* NiBiTe (Pmn21), (110) surface, 12.7 Å film: HSEsol work function 4.63 eV
* triclinic MgTaZnSn (#2): DFT-PBEsol lattice constant a 4.019 Å, lattice constant b 4.210 Å, lattice constant c 4.204 Å, density 9.087 g/cm³, mean distance to the nearest neighbour 2.907 Å, mean distance from Ta to its 12 nearest neighbours 2.931 Å
* hexagonal Ti3Ir2Zn3 (#189), Ir_Ti^× center, 24-atom supercell: HSEsol density of states within about 0.4 eV of the Fermi level 0.409 states/eV per atom
* hexagonal MoRu2Co (#187), (11-20) slab, thickness t = 4.0 Å: DFT-PBEsol surface energy 2.96 J/m2